DFT results

* aqueous WO2(OH)-OWO2OH + F⁻ reaction (W–O cleavage, WO3 cluster model), with 3 extra explicit water molecules and 1 M etchant, route where the new group first attaches to the metal: DLPNO-CCSD(T)/CBS//B3LYP-D4 plus ωB97M-V/SMD solvation (remark: this method missed its lab check; includes the metal's uptake of water; the metal may hold too few waters; forms with a further bridge, which can be much lower, were left out) Gibbs energy of the reactant complex relative to the separated reactants (25 °C) -21.3 kJ/mol, Gibbs energy of the first transition state relative to the separated reactants (W-F forms and H transfer, 25 °C) -1.6 kJ/mol, Gibbs energy of the first intermediate relative to the separated reactants (with the bond whole and a new group other than water on the metal, 25 °C) -41.0 kJ/mol, Gibbs energy of the second transition state relative to the separated reactants (H transfer, 25 °C) -27.7 kJ/mol, Gibbs energy of the second intermediate relative to the separated reactants (with the bond whole and a new group other than water on the metal, 25 °C) -33.7 kJ/mol, Gibbs energy of the third transition state relative to the separated reactants (W-O breaks, 25 °C) -11.2 kJ/mol
* amorphous phase of In-Ga-Zn-O with 1:3:6 cation stoichiometry, O atom (bonded to 1 In and 2 Zn at 1.91 to 2.07 Å), defect-free quenched configuration #4: DFT-r2SCAN (remark: such values missed their lab check; a learned potential made the glass) quadrupole coupling C_Q of ¹⁷O 4.71 MHz, field-gradient asymmetry η 0.89
* the (10-14) twin boundary in WC-type WC: DFT-PBEsol (remark: not checked against measurements) grain boundary energy 3.285 J/m²
* CuAl2 (copper dialuminide) [I4/mcm], silicon diffusing by the vacancy mechanism, Al-substitutional, in a pair with V_Al, rich limits at Δμi = 0 or zero vacancy formation energy, whichever is reached first, without other compounds: optB86b-vdW on r2SCAN geometries (remark: the same calculation in r2SCAN missed its lab check; an upper bound; diffusion in real samples may be far faster) activation energy of diffusion with equilibrium vacancies (Cu-rich) 1.79 eV, activation energy of diffusion with equilibrium vacancies (Al-rich) 2.03 eV
* non-crystalline InGaZnO4 formed by cooling at 270 kelvin per picosecond, H atom (neighbours In at 1.72 Å (which has 4 O); nearest O at 2.83 and 2.93 Å) at interstitial H (charge -1; as H on metal; nearest metals In at 1.7 Å, Zn at 3.0 Å, Ga at 3.2 Å, Zn at 3.4 Å and Zn at 3.5 Å): DFT-r2SCAN (remark: such values missed their lab check, which had only other elements; a learned potential made the glass; usually not the lowest form at this charge) quadrupole coupling C_Q of ²H 0.061 MHz, field-gradient asymmetry η 0.02
* W (wolfram) [Im-3m], relaxed [100] tensile loading at a fixed hydrostatic pressure of 4 GPa, with the pressurized crystal as the stress and strain reference: DFT-r2SCAN true tensile stress (at 1% tensile strain) 4.63 GPa, true tensile stress (at 2.5% tensile strain) 10.9 GPa, true tensile stress (at 5% tensile strain) 19.7 GPa, true tensile stress (at 7.5% tensile strain) 26.5 GPa, true tensile stress (at 10% tensile strain) 30.8 GPa, true tensile stress (at 12.5% tensile strain) 32.5 GPa
* amorphous HfO2 with 6.7 OH per nm², reaction [C4H9S]* + Hf(NEtMe)4 → NEtMe* + [C4H9S]Hf(NEtMe)3 (Hf(NEtMe)4 = tetrakis(ethylmethylamido)hafnium) at a full inhibitor layer of butanethiol (bound by BuSH + OH* → C4H9S* + H2O; 3.3 per nm²), less one molecule per cell,, 1.19 nm² cell: optB88-vdW//r2SCAN+rVV10 (remark: not checked against measurements; one patch of a glass that a learned potential made; the separated products may be too high) reaction energy (from the separated reactants to the separated products) 1.42 eV
* substitutional H on the Se site in freestanding 1T-SnSe2 monolayer: DFT-HSE06 (remark: depends on the cell's size; not checked against measurements) formation energy when neutral (from H2 gas and solid Se) 1.72 eV
* shorted capacitor of polar (Pca21) Hf0.5Zr0.5O2 (001) on Ti-ended TiN(111) and under W(110), 8 cation planes thick, ordered alloy, rock-salt TiN and bcc W strained to fit the film, abrupt single-domain model, polarization counted from cubic fluorite, polarized away from the top interface: r2SCAN+rVV10 (remark: the same calculation in HSE06 missed its lab check; the film became distorted at an interface) electron barrier (interface that the polarization points away from) 1.34 eV, electron barrier (interface that the polarization points toward) 0.49 eV, hole barrier (interface that the polarization points away from) 3.23 eV, hole barrier (interface that the polarization points toward) 4.08 eV
* gaseous GeH3(vinyl), name: vinylgermane: PBE0-D3(BJ)//ωB97X-D3(BJ) (remark: not checked against measurements) vertical ionization energy 10.03 eV, adiabatic ionization energy 9.46 eV
* bixbyite indium sesquioxide, substitutional lithium on the indium site, charge -1, spin 1/2, on the In site with 6 O at a mean 2.19 Å, about C1 symmetry, nucleus: In with 6 O at 2.13 to 2.26 Å, 2.26 Å from the atom with the most spin: DD-PBE0 on HSE06 geometries (remark: this charge is never the stable one) quadrupole coupling eQVzz/h of ¹¹⁵In 178 MHz, net spin on the atom (in its Voronoi cell) -0.006 electrons
* cyclo[C(CH3)(SiH3)CHCHCHCH]* → cyclo[C(CH3)(SiH2)CHCHCHCH]* + H* on the Sc/Si-terminated ScSi(010) surface (axes c < a < b): harmonic transition-state theory on RPBE//rev-vdW-DF2 (remark: the program warned about an electronic state; it probably has a faster way to split) log10 of the forward rate constant in s⁻¹ (200 °C) 10.7, log10 of the forward rate constant in s⁻¹ (300 °C) 11.2, log10 of the forward rate constant in s⁻¹ (400 °C) 11.6, log10 of the backward rate constant in s⁻¹ (300 °C, per site at unit coverages) 8.8, log10 of the reaction probability per collision from the gas (300 °C) -0.7
* decomposition step of surface-bound cyclic CH2CH2CH2CH2CH2 to cyclic CH2CH2CH2CH2CH plus adsorbed H on Al/Sc-terminated Al3Sc(111): optB88-vdW//rev-vdW-DF2 (remark: not checked against measurements) reaction energy (each species adsorbed separately) 0.13 eV
* reaction Ti(N(CH3)2)2Cl2* → Ti(N(CH3)2)2Cl* + Cl* on Si-terminated C54-TiSi2(111): harmonic transition-state theory on rev-vdW-DF2 (remark: this method missed its lab check on barriers) log10 of the forward rate constant in s⁻¹ (200 °C) 4.1, log10 of the forward rate constant in s⁻¹ (300 °C) 5.6, log10 of the forward rate constant in s⁻¹ (400 °C) 6.7, log10 of the backward rate constant in s⁻¹ (300 °C, per site at unit coverages) 8.6, log10 of the reaction probability per collision from the gas (300 °C) -1.3
* gas-phase protolysis Pt(CH3)2(cod) + HCOOH → Pt(HCOO)(CH3)(cod) + CH4, cod: 1,5-cyclooctadiene: r2SCAN-D4//ωB97X-D3(BJ) (remark: the same calculation in ωB97M-V missed its lab check on activation energies) activation enthalpy at 298 K (from separated reactants, singlet path) 57.1 kJ/mol
* gaseous WO(NH2)2, name: diamidooxotungsten: PBE0-D3(BJ)//ωB97X-D3(BJ) (remark: not checked against measurements) vertical ionization energy 7.02 eV, adiabatic ionization energy 6.97 eV, adiabatic electron affinity 0.53 eV, anion vertical detachment energy 1.08 eV
* surface of dried amorphous SiO2, with exposed Si atoms under strain and 1.4 free OH per square nanometre, C atom (bonded to 3 H and S) of intact adsorbed MeSO3H, adsorbate coverage of 0.69 per nm²: r2SCAN ΔSCF on r2SCAN+rVV10 geometries (remark: its lab check passed, but had no case like this; one small patch, and a learned potential made the glass; the surface is metastable, as it has a lower form; at best metastable, as a reacted form is lower) core-level C 1s binding energy (from the vacuum level of the adsorbate-free surface, calibrated to one measured line) 292.23 eV
* H-terminated AlN(0001)-(2×2) with N adatoms, reaction NH2(g) + H* → NH3(g) (abstraction by a radical) at a surface N adatom, periodic surface cell, 1.00 nm²: RPBE//r2SCAN+rVV10 (remark: r2SCAN+rVV10 missed its lab check on barriers; no saddle was found; the barrier may be largely the molecule's release from another site; the surface has already gained unpaired spins) activation barrier (from the adsorbed state) 1.65 eV
* CO adsorbed on the clean α-MoO3(010) surface, coverage 0.77 per nm², reacted: CO2 (with O from the surface, unbound): RPBE-D3//r2SCAN+rVV10 (remark: other products may be lower) reactive adsorption energy from the gas (negative if exothermic) -0.12 eV
* pristine MgO(100), O atom (bonded to H and O, and to Mg of the surface; donating an H bond to O; one of 2 alike) of intact adsorbed H2O2, adsorbate coverage of 0.71 per nm²: r2SCAN ΔSCF on r2SCAN+rVV10 geometries (remark: not checked against measurements) initial-state part of the O 1s shift (relative to O bonded to H and O in gaseous H2O2) -0.95 eV
* amorphous Ga-Zn oxide (Ga:Zn = 5:1), O atom (bonded to 3 Ga and 1 Zn at 1.87 to 2.18 Å), defect-free, quenched sample 1: r2SCAN with semicore states (remark: such values missed their lab check; a learned potential made the glass) quadrupole coupling C_Q of ¹⁷O 2.59 MHz
* amorphous phase of In-Ga-Zn-O with 2:1:1 cation stoichiometry, Zn atom (bonded to 4 O; 2.71 Å from the defect) at interstitial H (charge -1; as a hydroxyl; nearest metals In at 2.6 Å, Zn at 2.6 Å, In at 2.6 Å, In at 2.6 Å and Zn at 2.7 Å): DFT-r2SCAN (remark: such values missed their lab check; a learned potential made the glass; it may ionize in a larger cell; metals trap two of the electrons, and in HSE06 such forms are almost never as stable as charge +1) quadrupole coupling C_Q of ⁶⁷Zn 17.8 MHz, field-gradient asymmetry η 0.71
* amorphous In-Zn oxide (In:Zn = 1:2), In atom (neighbours O at 2.13, 2.14, 2.15, 2.15, 2.27 and 2.36 Å; nearest metal Zn at 3.08 Å; 6.1 Å from the defect) at an O vacancy holding one H (charge 0; as H on metal; the missing O was bonded to 4 Zn; nearest metals Zn at 1.7 Å, Zn at 1.8 Å, Zn at 2.3 Å, Zn at 3.2 Å and Zn at 3.4 Å): HSE06 on r2SCAN geometries (remark: not checked against measurements; a learned potential made the glass; this method's Ga and In couplings were 30 to 70% too small in two measured radicals; the isotropic part lacks core polarization; this form is never the stable one in HSE06) isotropic ¹¹⁵In hyperfine coupling 36.1 MHz, principal ¹¹⁵In hyperfine value (smallest in size) 35.4 MHz, principal ¹¹⁵In hyperfine value (middle in size) 35.6 MHz, principal ¹¹⁵In hyperfine value (largest in size) 37.3 MHz
* gaseous AlFCl, name: chlorofluoroaluminium: CCSD(T)//ωB97X-D3(BJ) (remark: not checked against measurements) vertical ionization energy 9.11 eV, vertical electron affinity 1.81 eV, adiabatic electron affinity 2.20 eV, anion vertical detachment energy 2.67 eV
* bare Ru(0001) surface, C atom (in C4H11OSi; bonded to 3 H and Si) of reacted SiMe3(OEt) (split into C4H11OSi (on Ru) and CH3 (on Ru)), adsorbate coverage of 0.99 per nm²: PBEsol ΔSCF on r2SCAN+rVV10 geometries (remark: its lab check passed, but had no case like this; other products may be lower) core-level C 1s binding energy (from the Fermi level, calibrated to one measured line) 283.40 eV
* the gas-phase dissociative electron attachment e⁻ + GaCl3(NMe3) → GaCl2(NMe3) + Cl⁻: B2GP-PLYP-D3(BJ)//ωB97X-D3(BJ) (remark: not checked against measurements) thermochemical threshold energy at 0 K 1.06 eV
* substitutional Y on the Hf site paired with one oxygen vacancy at the head-to-tail 90° (011) domain wall in Pca2₁ HfO2, a twin that exchanges b and c, by the operation (a,c,b), charge +1, defect at (0.5, 0, 0.5) and (0.25, -0.25, 0.75) of the non-polar parent's cell, 3-fold O site, one defect per 74 Å² of wall: r2SCAN+rVV10 shortest bond of Y (at its best place at the wall) 2.17 Å, Bader charge of Y (at its best place at the wall) 2.24 e, shortest bond of Y (in its preferred domain) 2.12 Å, Bader charge of Y (in its preferred domain) 2.22 e
* gaseous TiFCl, name: chlorofluorotitanium: r2SCAN-D4//ωB97X-D3(BJ) (remark: not checked against measurements; an electronic state is unsure) adiabatic ionization energy 7.88 eV
* gaseous OsCl, name: osmium monochloride: PBE0-D3(BJ)//ωB97X-D3(BJ) (remark: not checked against measurements; includes a large, rough spin-orbit shift) vertical ionization energy 8.50 eV, adiabatic ionization energy 8.49 eV, vertical electron affinity 1.55 eV, adiabatic electron affinity 1.73 eV
* freestanding (001)-oriented HfO2 thin film 6 cation layers thick, cut from the ferroelectric orthorhombic Pca2_1 phase, polar direction [001], 1×2 periodicity, 2 each of OH⁻/H⁺ adsorbed on the positive/negative surface, 2 Hf-site Sm and 1 V_O, all per 52 Å² cell, dopants in the film's center: LDA on r2SCAN+rVV10 geometries (remark: not checked against measurements; the doped film is only metastable) solution energy (taking up bixbyite Sm2O3 and giving off monoclinic HfO2) -0.177 eV per Sm
* amorphous WN with one W atom replaced by Pt, arithmetic mean over sites: RPBE on r2SCAN geometries (remark: not checked against measurements; a learned potential made the glass; some hops end in hardly any well; some hops differ from the host atom's; some hops don't start from their lowest state; sites were chosen for an easy hop of the host's atom) activation energy of the vacancy hop relative to W's own (barrier difference less binding) -0.09 eV
* Hf6CoBi2 [P-62m], relaxed using the r2SCAN functional: DFT-r2SCAN product ρλ of resistivity and mean free path (constant mean free path, along a) 65.4 ×10⁻¹⁶ Ω m², product ρλ of resistivity and mean free path (constant mean free path, along c) 7.52 ×10⁻¹⁶ Ω m², product ρλ of resistivity and mean free path (constant mean free path, from the conductivity's mean over directions) 18.3 ×10⁻¹⁶ Ω m²